{"compound": "pyrite-type O2Pb", "space_group": "#205", "system": "Sc replacing Pb, 1 in 8", "method": "r2SCAN+rVV10", "substitution energy [eV]": -5.18}
{"compound": "Ge2Pd3Zr", "space_group": "#26", "system": "Ti replacing Zr, 1 in 4", "method": "r²SCAN", "substitution energy [eV]": 0.61}
{"compound": "anti-CdI2-type Ti2O", "space_group": "P-3m1", "system": "B substituting for O, 1 in 9", "method": "HSE06", "substitution energy [eV]": 4.29}
{"compound": "As6BGa5", "space_group": "#1", "system": "Sb replacing As (site 5 of 6), 1 in 24", "method": "r2SCAN+SOC", "remark": "doubtful: it includes the strain energy of another functional's geometry", "substitution energy [eV]": 0.05}